Crystal; System; Functional; Result
gaseous Ti(OMe)4(NHMe2); name: (dimethylamine)tetramethoxotitanium; ωB97X-D3(BJ); "Hirshfeld atomic charge of Ti 0.58 e; charge on each OCH3 ligand (Hirshfeld) -0.20 e; Hirshfeld group charge of the Me2NH ligand 0.22 e"
gaseous Ti(vinyl)(NMe2)3⁺; doublet, rearranged, cation of: tris(dimethylamido)(vinyl)titanium; ωB97X-D3(BJ); "Hirshfeld atomic charge of Ti 0.49 e; integrated spin density on the Ti atom (Hirshfeld partitioning) -0.01"
gaseous TiEt4; name: tetraethyltitanium; ωB97X-D3(BJ); "Hirshfeld atomic charge of Ti 0.51 e; sum of Hirshfeld atomic charges within each ethyl group -0.13 e"